Calculated properties

Calculations on the Fe–vacancy complex (Fe_Ga–V_N) in alpha-GaN (charge +2, spin 2, about Cs symmetry, nucleus: N with 3 Ga at 1.92 to 1.96 Å and 1 Fe at 1.93 Å, 1.93 Å from the atom with the most spin) with r²SCAN on HSE06 geometries yield a quadrupole coupling eQVzz/h of ¹⁴N of -0.78 MHz and a net spin on the atom (in its Voronoi cell) of 0.151 electrons.
Calculations on the surface dissociation step AlH3F* + * → AlH3* + F* on Al/Rh-terminated RhAl(110) with harmonic transition-state theory on r²SCAN+rVV10//rev-vdW-DF2 (remark: the same calculation in rev-vdW-DF2 missed its lab check on barriers) yield a log10 of the forward rate constant in s⁻¹ (200 °C) of 0.3, a log10 of the forward rate constant in s⁻¹ (300 °C) of 2.5, a log10 of the forward rate constant in s⁻¹ (400 °C) of 4.2 and a log10 of the backward rate constant in s⁻¹ (300 °C, per site at unit coverages) of 10.0.